Computed values

With HSE06, we obtain for the (100) face of Y2InSn2 (space group P4/mbm) (3.9 Å slab) (remark: doubtful) an electronic density of states near the Fermi level (within about 0.2 eV) of 0.672 states/eV per atom.